Computed values

Task: estimate the r2SCAN+rVV10 result for an O atom (in C4H10O3P; bonded to P; accepting an H bond from O) of reacted BuPO3H2 (split into C4H10O3P (on Si) and H (on O)) on dried amorphous SiO2, with strained, exposed Si and 1.4 free OH per nm² (coverage 0.69 per nm²) (remark: one small patch, and a learned potential made the glass; the surface is metastable, as it has a lower form; other products may be lower).
Answer: bonded O–P distance 1.48 Å, H···A distance as acceptor A in O–H···A 1.77 Å and Δz above the uppermost heavy atom of the adsorbate-free surface 1.0 Å